DFT results

PBE+D3(BJ) predicts that CuGaS2 [P4/mmm] has a compression modulus of 103 GPa. Measurements on CuGaS2 (chalcopyrite, I-42d) find a bulk modulus of 94 GPa.

DFT (LDA) gives 1T-TaS2 a compression modulus of 65 GPa.

DFT-PBE predicts that Al3PAsSb [Cm] has a compression modulus of 64 GPa.

GFN1-xTB (tight binding) predicts that B2NP [Cm] has a compression modulus of 213 GPa.